Calculated properties

formula; symmetry; system; theory; result
CoCu; Pm-3m; -; DFT-PBE; "DOS near E_F (about ±0.2 eV) 0.826 states/eV per atom; average v_F 3.221 10⁵ m/s; spin polarization around the Fermi energy -70.12 %; maximum site-projected spin moment 1.434 μ_B"
tungsten mononitride (WN); #194; uniaxial [1-100] strain of +1.5%; optB88-vdW; DOS near E_F (about ±0.2 eV) 0.331 states/eV per atom
silver indium selenide (AgInSe₂); #156; -; DFT-PBE; DOS near E_F (about ±0.2 eV) 0.212 states/eV per atom
CrRuN₂; #156; -; DFT-PBE; "DOS near E_F (about ±0.2 eV) 0.442 states/eV per atom; spin polarization around the Fermi energy -15.30 %; maximum site-projected spin moment 1.897 μ_B"
Au₂Sb; #129; -; PW91; DOS near E_F (about ±0.2 eV) 0.442 states/eV per atom
B₄N₃P; #156; -; MS2; DOS near E_F (about ±0.2 eV) 0.068 states/eV per atom
ZnPtSeTe; #123; uniaxial [110] strain of +1.2%; DFT-PBEsol; "DOS near E_F (about ±0.2 eV) 0.337 states/eV per atom; average v_F 9.682 10⁵ m/s; strain energy 1.644 meV atom⁻¹; axial stress under uniaxial loading (tensile positive) 2.171 GPa"
Al₂MnB₆; #166; -; DFT (r2SCAN); "DOS near E_F (about ±0.2 eV) 0.225 states/eV per atom; spin polarization around the Fermi energy -6.09 %; maximum site-projected spin moment 3.044 μ_B"